Computed values

scandium tantalum niobium oxide (Sc2TaNbO8) in P2, +6.75% shear, axes [010] and [100] by GW (G0W0 from PBE) => calculated smallest valence-to-conduction band gap at the same k-point 5.532 eV
ordered Si0.75Ge0.25 in P-4m2 by GW (G0W0 from PBE) => calculated smallest valence-to-conduction band gap at the same k-point 1.180 eV